DFT results

We ran LDA on the point defect Pd_i^{0} in tetragonal PdPt4MnAs (P4/mmm, #123) (28-atom cell) and found that its density of states within about 0.4 eV of the Fermi level is 0.457 states/eV per atom, its spin polarisation near the Fermi level is 32.68 %, its net spin moment of the cell is 17.26 μB and its largest spin moment on one atom is 3.826 μB.

When orthorhombic SrBaO2 (Cmmm, #65) is calculated with GW (G₀W₀@HSE06), the calculated band gap is 3.71 eV.